SrMgSbF in P4/nmm
functional: r2SCAN shifted to the HSE06 gap
ordinary-ray index of refraction at a wavelength of 589 nm: 3.03
c-axis refractive index at 589 nm: 2.82

LiAcO2 in Cmcm
functional: r2SCAN shifted to the HSE06 gap
refractive index along the a axis at 589 nm: 2.04
n (E ∥ b, λ = 589 nm): 2.01
c-axis refractive index at 589 nm: 1.98

Ba11Os4O24 in I4_1/a
functional: r2SCAN shifted to the HSE06 gap
ordinary-ray index of refraction at a wavelength of 589 nm: 2.35
c-axis refractive index at 589 nm: 2.31

Rb2VI2Cl4 in I4/mmm
functional: r2SCAN+U+rVV10 shifted to the HSE06 gap
ordinary-ray index of refraction at a wavelength of 589 nm: 1.84
c-axis refractive index at 589 nm: 1.87

Rb2Pt3Te4 in Fmmm
functional: r2SCAN+rVV10 shifted to the HSE06 gap
refractive index along the a axis at 589 nm: 3.75
n (E ∥ b, λ = 589 nm): 3.77
c-axis refractive index at 589 nm: 4.59

Ag2PdAuBr6 in P1
functional: r2SCAN+rVV10 shifted to the HSE06 gap
refractive index at 589 nm for light polarized at 46° to a: 2.62
refractive index at 589 nm in a direction 35° from the b axis: 2.71
refractive index at 49° from [001] at a wavelength of 589 nm: 3.73

MgSb2O2(PO4)2 in P1
functional: r2SCAN shifted to the HSE06 gap
refractive index at 589 nm in a direction 34° from the b axis: 1.76
refractive index at 589 nm for light polarized at 40° to a: 1.77
refractive index at 4° from [001] at a wavelength of 589 nm: 1.88

NaOs(PO4)2 in C2/m
functional: r2SCAN shifted to the HSE06 gap
refractive index at 6° from [001] at a wavelength of 589 nm: 2.00
refractive index at 589 nm for light polarized at 12° to a: 2.08
refractive index at 589 nm in a direction 10° from the b axis: 2.37